DFT results

## initially bare tetragonal SrTiO3(001), SrO-ended, after replacing 2.5 O per nm² by S, 1.21 nm² surface cell
rev-vdW-DF2//r2SCAN+rVV10 results
ΔE_vac vs. the unmodified surface (referenced to the potential deep in the slab): 1.77 eV

## HF/β-Si3N4(0001) (reconstructed, initially bare, HF coverage 0.7 nm⁻²), 1.50 nm² surface cell
HSE06//r2SCAN+rVV10 results
ΔE_vac vs. the unmodified surface (referenced to the potential deep in the slab): -0.19 eV

## AlN(10-10), with one OH on each top Al and one H on each top N, after replacing 4.3 OH per nm² by Br, 0.93 nm² cell
r2SCAN+rVV10 results
remark: the starting surface has a lower form
ΔE_vac vs. the unmodified surface (referenced to the potential deep in the slab): 1.04 eV